Computed values

| Crystal | Space group | Case | Method | Remark | Result |
|---|---|---|---|---|---|
| PdNi | P3m1 | (11-20) surface, 7.9 Å film | HISS | doubtful: the run may have ended in a false, metastable or unconverged electronic or spin state | density of states within about 0.2 eV of the Fermi level 0.261 states/eV per atom; spin polarisation near the Fermi level -35.66 %; largest spin moment on one atom 1.028 μB |
| Cd1 Co1 Li2 N2 | Cm, no. 8 | - | PBEsol | doubtful: a reported test of magnetic order or of stability may not show what is said of it | bulk modulus 76 GPa |
| O6 Pd2 Zr1 | P-31m, no. 162 | - | PBEsol | without LO-TO splitting | top optical phonon 717 cm-1 |
| Al3 Pd2 Rh1 Zr3 | P-62m, no. 189 | - | PET-MAD-S 1.6 (machine-learned potential) | doubtful: it relaxed to a cell whose proportions differ from the given one's by over 8% | energy of formation -0.85 eV/atom |
| Ag3 P1 Te4 | Pmn2_1, no. 31 | - | vdW-DF | doubtful: it includes the strain energy of another functional's geometry | energy of formation 0.13 eV/atom |
| SnWMoS6 | - | neutral S vacancy (next to 1 Sn and 2 W) in a sheet, 27-atom cell | LDA | - | electron affinity 5.16 eV |
| Al1 Fe1 Ir1 Mn1 | R3m, no. 160 | Co(Ir), 1/8 substitution | r2SCAN | doubtful: the cell isn't fully relaxed | density of states within about 0.4 eV of the Fermi level 0.639 states/eV per atom; spin polarisation near the Fermi level -24.72 %; net spin moment of the cell 17.68 μB; largest spin moment on one atom 3.654 μB |
| As2 Ga2 In1 Sb1(1 0 0) | I-4m2, no. 119 | 4.2 Å thick | HSE06 | - | theoretical band gap 1.45 eV |
| Ir1 Ta1(1 0 0) | Pmma, no. 51 | 13.7 Å thick | PBEsol | - | work function 4.51 eV |
| CsCN4O2 | P-1 | - | HSE12 | - | theoretical band gap 3.01 eV |
| Cu5 Ni3 Pt2 | P-6m2, no. 187 | Au(Ni) (site 2 of 2), x_Au = 16.7% | HISS | - | density of states within about 0.4 eV of the Fermi level 0.253 states/eV per atom; largest spin moment on one atom 1.314 μB |
| Pd2 Pt9 Sb1 | P4/mmm, no. 123 | neutral V(Pd), 24-atom host supercell, chemical potentials taken from the elemental phases | PBEsol | - | defect formation energy 0.94 eV |